Formula	Symmetry	Case	Method	Remark	Result
InGaZnO4 (amorphous, low density, 4.75 g/cm³)	-	In atom (neighbours O at 2.02, 2.06, 2.07 and 2.11 Å; nearest metal Ga at 3.13 Å; 2.48 Å from the defect) at an O vacancy (charge +2; the missing O was bonded to 1 In and 2 Ga; nearest metals In at 2.5 Å, Ga at 2.6 Å, Ga at 2.8 Å, Zn at 3.3 Å and Zn at 3.3 Å)	HSE06 on r2SCAN geometries	such values missed their lab check, which had only other elements; a learned potential made the glass	quadrupole coupling C_Q of ¹¹⁵In 358 MHz; field-gradient asymmetry η 0.59
initially bare bixbyite In2O3(111) surface after replacement of 3.4 O/nm² with Cl (2 Cl per O replaced)	-	1.78 nm² cell	r2SCAN+rVV10	a rebuilt layer, which a real surface needn't reach; from a provisional projection	mean ICOHP of the intact back bonds to O before the modification (surface In bonded to 2 Cl of the added atoms) -3.55 eV; mean ICOHP of the intact back bonds to O after the modification (surface In bonded to 2 Cl of the added atoms) -3.56 eV
fluorinated wurtzite ZnO(0001), with 5.6 bridging F per nm², after adsorbing 1.8 HF per nm²	-	1.08 nm² cell	r2SCAN+rVV10	a rebuilt layer, which a real surface needn't reach; from a provisional projection; the polar slab has an unscreened field	mean ICOHP of the intact back bonds to F, O before the modification (surface Zn bonded to 1 F of the added atoms) -1.82 eV; mean ICOHP of the intact back bonds to F, O after the modification (surface Zn bonded to 1 F of the added atoms) -1.74 eV
beta-Si3N4	P63/m	interstitial Rh, net spin 1 μB at charge -2 and 0 μB at charge -3	hybrid DFT (HSE06)	one charge is never the lowest (negative U); the same atoms are lower as another defect; such energies were too low in their lab check	vertical emission energy if radiative (electron capture at charge -2) 0.18 eV; vertical photoionization energy (electron release from charge -3) 2.31 eV; vertical emission energy if radiative (hole capture at charge -3) 3.46 eV; vertical photoionization energy (hole release from charge -2) 5.58 eV
wurtzite-phase Al0.67Sc0.33N(0001) capacitor with SrO-terminated SrRuO3(001) top and bottom electrodes shorted together	-	8 cation planes thick, ordered alloy with zigzag chains of the rarer cation, cubic perovskite SrRuO3 strained to fit the film, abrupt single-domain model, polarity named as it started, at the interface that the polarization points away from	r2SCAN+rVV10	not checked against measurements; the electrode is strained by up to 6.2%; the film didn't stay uniform, so its phase and any polarization are only the starting ones; an electrode reconstructed	areal density of contacts from the film's Sc to the electrode's O 2.4 per nm²; shortest length of contacts from the film's Sc to the electrode's O 2.12 Å; mean length of contacts from the film's Sc to the electrode's O 2.12 Å; areal density of contacts from the film's N to the electrode's Sr 12.1 per nm²; shortest length of contacts from the film's N to the electrode's Sr 2.61 Å; mean length of contacts from the film's N to the electrode's Sr 2.86 Å
Si (silicon)	-	B–Zn defect pair (BSi–ZnSi), charge 0, spin 1/2, about Cs symmetry, nucleus: Si with 4 Si at 2.35 to 2.37 Å, 2.35 Å from the atom with the most spin, mean of 2 alike	hybrid DFT (HSE06)	the ground state is unsure; probably depends on the cell's size; the isotropic part lacks core polarization	principal ²⁹Si hyperfine value (smallest in size) -0.44 MHz; principal ²⁹Si hyperfine value (middle in size) 0.47 MHz; principal ²⁹Si hyperfine value (largest in size) -15.5 MHz
SiO2 on strain-relaxed Si0.5Ge0.5(001)	-	Si atom (bonded to 4 O at 1.61 to 1.63 Å; 5.7 Å into the amorphous SiO2 from the interface) in a stack	PBEsol ΔSCF on HSE06 geometries	atoms' shifts narrowly missed their lab check; one small model of the interface; the alloy is an ordered stand-in; the frozen core made Si's shifts 12% too large in test molecules; includes this model's interface dipole	core-level Si 2p binding-energy shift (relative to the mean line inside the Si0.5Ge0.5) 4.10 eV; initial-state part of the Si 2p shift (relative to the mean line inside the Si0.5Ge0.5) 1.62 eV; final-state (screening) part of the Si 2p shift (relative to the mean line inside the Si0.5Ge0.5) 2.48 eV
gas-phase dissociative ionization e⁻ + In(iPr)3 → In(iPr)2⁺ + iPr + 2 e⁻	-	-	r2SCAN-D4//ωB97X-D3(BJ)	not checked against measurements	thermochemical threshold energy at 0 K 7.45 eV
the reaction CCHC* → CHC* + C* on Ni(111)	-	-	rev-vdW-DF2	not checked against measurements	reaction energy (each species adsorbed separately) 0.23 eV
gas-phase dissociation SnMe3Cl⁺ → SnMe3 + Cl⁺	-	-	ωB97M-V//ωB97X-D3(BJ)	not checked against measurements	dissociation energy at 0 K 8.11 eV
hydroxylated α-Al2O3(0001), with 15.3 bridging OH per nm²	-	C atom (in C2H7OSi; bonded to 3 H and Si; one of 2 alike) of the adsorbed product of the step O-SiMe2(NMe2)* + H2O → O-SiMe2(OH)* + HNMe2 (earlier: SiMe2(NMe2)2 binds at O-H and loses NMe2 as HNMe2), coverage 0.73 per nm²	HSE06 ΔSCF on r2SCAN+rVV10 geometries	not checked against measurements; the product may have lower forms	core-level C 1s binding-energy shift (relative to C bonded to 3 H and Si in gaseous SiMe2(NMe2)2) -1.14 eV
tetragonal PbTiO3(001) film (space group P4mm) between two short-circuited SrO-terminated SrRuO3(001) electrodes	-	17 cation planes thick, ending in TiO2, cubic perovskite SrRuO3 strained to fit the film, abrupt single-domain model, with Hf in place of all the outermost cations at its top interface, polarized away from the top interface	r2SCAN+rVV10	not checked against measurements; sensitive to spin; carriers spilled into the film in r2SCAN+rVV10, so barriers and fields reflect a pinned band edge, not the interface	electric displacement field in the film's middle 62.3 μC/cm²
non-crystalline In–Ga–Zn oxide with [In]:[Ga]:[Zn] = 5:1:6	-	O atom (neighbours Ga at 1.89 Å (which has 5 O), Zn at 1.94 Å (4 O), Zn at 2.07 Å (5 O), In at 2.21 Å (5 O); 3.53 Å from the defect) at interstitial H (charge -1; as H on metal; nearest metals In at 1.9 Å, In at 1.9 Å, In at 2.8 Å, Zn at 3.0 Å and Zn at 3.2 Å)	LAK on r2SCAN geometries	such values missed their lab check; a learned potential made the glass; usually not the lowest form at this charge	quadrupole coupling C_Q of ¹⁷O 1.30 MHz; field-gradient asymmetry η 0.65
the reaction WHO2Cl* + H* → WO2Cl* + H2* on W(110)	-	-	rev-vdW-DF2	this method puts whole depositions too far uphill	reaction energy (each species adsorbed separately) 0.57 eV
In-O cleavage by H3PO4(aq) in a model of In silicate (cluster: [In(OH)3-OSi(OH)3]⁻)	-	3 further explicit waters, etchant at 1 mol/L, a path on which the metal first binds the new group	ωB97M-V/C-PCM//B3LYP-D4	this method missed its lab check; includes the metal's uptake of water; the metal may hold too few waters; forms with a further bridge, which can be much lower, were left out	Gibbs energy of the reactant complex relative to the separated reactants (25 °C) -52.1 kJ/mol; Gibbs energy of the first intermediate relative to the separated reactants (with the bond whole and a new group other than water on the metal, 25 °C) -71.8 kJ/mol; Gibbs energy of the second transition state relative to the separated reactants (H transfer, 25 °C) -55.7 kJ/mol; Gibbs energy of the second intermediate relative to the separated reactants (with the bond whole and a new group other than water on the metal, 25 °C) -61.6 kJ/mol; Gibbs energy of the third transition state relative to the separated reactants (In-O breaks, 25 °C) -32.2 kJ/mol; Gibbs energy of the product complex relative to the separated reactants (25 °C) -39.8 kJ/mol
Al2O3 on SiO2 (both amorphous)	-	O atom (bonded to 3 Al at 1.72 to 1.83 Å; 4.7 Å into the amorphous Al2O3 from the interface) in a stack	PBEsol ΔSCF on HSE06 geometries	atoms' shifts narrowly missed their lab check; one small model of the interface	core-level O 1s binding-energy shift (relative to the mean line inside the amorphous Al2O3) -0.55 eV; initial-state part of the O 1s shift (relative to the mean line inside the amorphous Al2O3) -0.73 eV; final-state (screening) part of the O 1s shift (relative to the mean line inside the amorphous Al2O3) 0.18 eV
interstitial H in amorphous In-Ga-Zn oxide (In:Ga:Zn = 2:2:1)	-	168-atom sample no. 2, Fermi level at the conduction band minimum, against ½H2	HSE06 (relaxed in HSE06)	a learned potential made the glass; the activation energy is too high, to judge by measurements	lowest formation energy plus long-range migration barrier (charge +1) 0.30 eV
O/Ru(10-10) with 26.2 O atoms nm⁻² adsorbed on the originally clean surface	-	reaction H2O(g) → O(surface) + H2(g), 0.92 nm² cell	rev-vdW-DF2//r2SCAN+rVV10	r2SCAN+rVV10 missed its lab check; a rebuilt layer, which a real surface needn't reach; r2SCAN+rVV10's magnetism here may be an artefact	mean reaction energy (from zero up to this coverage) 0.63 eV
α-In2Se3 homobilayer in the AcBbA BcCaB configuration with both tetrahedrally coordinated sides at the interface	-	at +1% biaxial strain, sites lettered from the bottom, anions in capitals	rev-vdW-DF2	not checked against measurements; a layer's own planes slip at some shifts, so it may keep its form only by symmetry; sensitive to the choice of valence shells	interlayer spacing between the facing atomic planes 3.003 Å
isolated neutral Sc–Ru diatomic system	-	lowest electronic state found	scalar-relativistic r2SCAN	-	highest occupied orbital energy (0.6 Å apart) -2.19 eV; highest occupied orbital energy (0.7 Å apart) -3.05 eV; highest occupied orbital energy (0.8 Å apart) -3.29 eV; highest occupied orbital energy (0.9 Å apart) -3.21 eV; highest occupied orbital energy (1 Å apart) -3.14 eV; highest occupied orbital energy (1.1 Å apart) -3.04 eV
La2Si2O7 (amorphous)	-	reaction Si-O + H2O → Si-OH + H-O of one molecule with one Si-O bond, at one 1.59 Å bond picked for a low transition state, with the attacked Si bonded to 4 O, and the leaving O to 1 Si and 2 La at angles of 105° and 141° to the bond	r2SCAN+rVV10	barely checked against measurements; a learned potential made the glass; other bonds change too; probably about 0.2 eV too low, to judge by coupled cluster on molecules; the search is unsure in glasses with a metal; includes the molecule's move from another atom, where it may react more easily; the attacked bond doesn't fully break; a higher saddle may lie on the way	activation barrier (from the molecule's lowest state beside the bond) 0.72 eV
the reaction (CH3)3CN* → CH3C(CH3)N* + CH3* on Si-terminated hexagonal MoSi2(10-11)	-	-	optB88-vdW//rev-vdW-DF2	not checked against measurements	reaction energy (each species adsorbed separately) -0.20 eV
dissociative attachment process e + TaCl(OH) → Cl + Ta(OH)⁻ in the gas phase	-	-	PBE0-D3(BJ)//ωB97X-D3(BJ)	not checked against measurements; a ground state's spin is unsure	thermochemical threshold energy at 0 K 4.74 eV
isolated neutral Nb–Hf diatomic system	-	lowest electronic state found, the interaction energy over the bare nuclei's repulsion	scalar-relativistic r2SCAN	not checked against measurements; lacks spin-orbit coupling, which matters here	screening function (1.8 Å apart) 7.16e-06; screening function (2 Å apart) -0.000109; screening function (2.2 Å apart) -0.000149